Simulation summary

| compound | case | functional | remark | transition level above valence band of monoclinic HfO2 (+1/-1) [eV] |
|---|---|---|---|---|
| interstitial H near the monoclinic HfO2(001)/amorphous SiO2 interface | 0.6 Å into the monoclinic HfO2 from interface 2, bonded to 1 O at charge +2, bonded to 1 Hf + 1 Si at charge -1 | TASK | one site in one model; its depth differs with its charge; the same calculation in HSE06 missed its lab check | 3.52 |